[rev-vdW-DF2] C2H5(ads) on I-precovered Mo(110) with an I areal density of 5.3 × 10^14 cm⁻², in-plane cell area 1.12 nm²: d(C_ads–Mo_surf), shortest = 2.33 Å, d(H_ads–Mo_surf), shortest = 2.02 Å, max. C-H bond length (adsorbate) = 1.16 Å, C–C bond length in the adsorbate = 1.53 Å